| Formula | Space group | Functional | Remark | Formation energy [eV per atom] | experiment |
|---|---|---|---|---|---|
| Al3GaAs2Sb2 | P3m1 | r²SCAN | - | -0.36 | - |
| MoHfSe4 | C2/m | LDA | doubtful: it includes the strain energy of another functional's geometry | -0.77 | - |
| La3Sb2Te | P-3m1 | SevenNet-0 (machine-learned potential) | - | -1.44 | - |
| Pd2YLa | Fm-3m | PET-OMat-S (machine-learned potential) | - | -0.79 | - |
| ordered Zr0.5Ti0.5Te3 | Pm | rVV10 | - | -0.54 | - |
| iron diphosphide | Immm | r²SCAN | doubtful: it relaxed to a cell whose proportions differ from the given one's by over 8% | -0.06 | FeP2 (Pnnm): formation enthalpy -46 kcal/mol (298 K) |
| β-divanadium nitride | - | HSE | - | -1.09 | formation enthalpy -264.5 kJ/mol (298 K) |
| ZnSnBi2 | R3m | AM05 | doubtful: it includes the strain energy of another functional's geometry | 0.11 | - |
| W2GeSi | Fm-3m | MS2 | - | 0.30 | - |
| Sr2In2PAs | P-6m2 | r²SCAN | - | -0.57 | - |
| H2As2ZrO6 | P-3 | SevenNet-0+D3(BJ) (machine-learned potential) | - | -1.48 | - |
| orthorhombic CuSrO2 | - | SevenNet-0 (machine-learned potential) | - | -1.65 | - |
| Cd6S4SeTe | P3m1 | PET-OMat-S (machine-learned potential) | - | -0.59 | - |
| Sc2Sr2O5 | P4/mmm | r²SCAN+D3(BJ) | - | -3.48 | - |
| Ti2PbSnO6 | I4mm | HSE | - | -2.40 | - |
| TaCu2 | I4/mmm | HSE | - | 0.16 | - |
| ordered In0.5Al0.5Te | Pnma | GGA-PBEsol | - | -0.27 | - |
| NiWHf2 | P4/mmm | LAK | doubtful: it includes the strain energy of another functional's geometry | -0.08 | - |
| Hf3S4Te2 | C2/m | HSE06+D3(BJ) | - | -1.54 | - |
| SnSi5 | I-4m2 | PET-OMAD-S (machine-learned potential) | - | 0.08 | - |
| BaPtTlSn2 | Imm2 | HSE | - | -0.64 | - |
| Ir2HfLa | P4/mmm | PET-OMat-S (machine-learned potential) | - | -0.78 | - |
| ScCsTe2 | R3m | r²SCAN | - | -1.47 | - |
| Ga3In2P3TeSe2 | Pmm2 | GGA-PBEsol | - | -0.38 | - |
| WTi4 | I4/m | r²SCAN+rVV10 | - | 0.04 | - |
| gallium orthovanadate | Cmcm | N12 | - | -2.09 | - |
| Mn2Sc3Mg | P4/mmm | WC | doubtful: it includes the strain energy of another functional's geometry | 0.03 | - |
| HgMnIn2F6 | Fm-3m | GGA-PBEsol | - | -1.76 | - |
| TaSi | Cmcm | HSE | - | -0.48 | - |
| TaTiSi4 | F222 | r²SCAN | - | -0.50 | - |
| Pd3Zn6Ir2Ru | Cmmm | GGA-PBEsol | - | -0.32 | - |
| La5Ta2O12 | C2/m | LDA | doubtful: it includes the strain energy of another functional's geometry | -3.66 | - |